First-principles data

When SrPdScSe3 in Cmcm is calculated with DFT (r2SCAN), the (ρλ)_max (worst transport axis) is 117 ×10⁻¹⁶ Ω m².
When the erbium platinum silicide ErPtSi in Pnma is calculated with DFT (r2SCAN), the (ρλ)_max (worst transport axis) is 23.7 ×10⁻¹⁶ Ω m².
We ran DFT (r2SCAN) on the vanadium rhodium platinum hydride V₂RhPtH in P4/mmm and found that its (ρλ)_max (worst transport axis) is 10.2 ×10⁻¹⁶ Ω m².
When the lanthanum manganese copper germanide La₂Mn₃CuGe₄ in P4̄m2 is calculated with DFT (r2SCAN), the (ρλ)_max (worst transport axis) is 59.6 ×10⁻¹⁶ Ω m².
When Ca2Rh4CuSb3 in P-4m2 is calculated with DFT (r2SCAN), the (ρλ)_max (worst transport axis) is 21.6 ×10⁻¹⁶ Ω m².
When the Sr-Rh-Zn compound Sr₂RhZn₃ in Pmm2 is calculated with DFT (r2SCAN), the (ρλ)_max (worst transport axis) is 20.6 ×10⁻¹⁶ Ω m².
When the zirconium aluminum nitride Zr₄AlN₂ in Cmcm is calculated with DFT (r2SCAN), the (ρλ)_max (worst transport axis) is 45.0 ×10⁻¹⁶ Ω m².
We ran DFT (r2SCAN) on the Zr-Ir-Pt compound Zr₄IrPt in P4/mcc and found that its (ρλ)_max (worst transport axis) is 18.8 ×10⁻¹⁶ Ω m².
We ran DFT (r2SCAN) on SrPdPtP in Imm2 and found that its (ρλ)_max (worst transport axis) is 48.2 ×10⁻¹⁶ Ω m².
When the Nb-V-Sn compound Nb₂VSn in P4₂/mmc is calculated with DFT (r2SCAN), the (ρλ)_max (worst transport axis) is 18.1 ×10⁻¹⁶ Ω m².
When Sc5P3 in P63/mcm is calculated with DFT (r2SCAN), the (ρλ)_max (worst transport axis) is 28.0 ×10⁻¹⁶ Ω m².
We ran DFT (r2SCAN) on the La-Ag-Zn-Ga compound La₂AgZn₃Ga₄ in P4̄m2 and found that its (ρλ)_max (worst transport axis) is 22.8 ×10⁻¹⁶ Ω m².